Calculated properties

1. amorphous Ga2O3, Ga atom (bonded to 4 O; to 5 O without the defect; 3.86 Å from the defect) at an O vacancy (charge 0; the missing O was bonded to 3 Ga; nearest metals Ga at 1.2 Å, Ga at 1.9 Å, Ga at 2.5 Å, Ga at 3.3 Å and Ga at 3.4 Å): LAK on r2SCAN geometries (remark: such values missed their lab check; a learned potential made the glass; includes a lasting rearrangement of the glass) quadrupole interaction constant C_Q of the ⁷¹Ga nucleus -26.7 MHz